DFT results

r²SCAN+rVV10 run on α-cristobalite SiO2(101) with single silanols (one OH per surface Si) at 4.9 per nm², reaction O-WCl4* + BEt3 → O-WEtCl3* + BEt2Cl (ligand swap with a co-reactant; following O-H* + WCl5 → O-WCl4* + HCl; the grafted W is bonded to one O and one OH of the surface), periodic surface cell, 1.63 nm² (remark: the reference surface relaxed to a lower form) finished: change in activation energy on including ZPE, with the adsorbed state as the initial state = -0.05 eV, ZPE correction to the apparent activation barrier, measured from the separated reactants = -0.05 eV, ZPE shift of the initial-state adsorption energy (before reaction) = 0.00 eV, ΔZPE of reaction (separated reactants → separated products) = -0.03 eV
optB88-vdW//rev-vdW-DF2 run on reaction Al(CH3CH(CH2)CH3)* → Al* + CH3CH(CH2)CH3* on Al-terminated D023-ZrAl3(110) (remark: this method puts whole depositions too far uphill) finished: reaction energy with each species adsorbed separately = 0.05 eV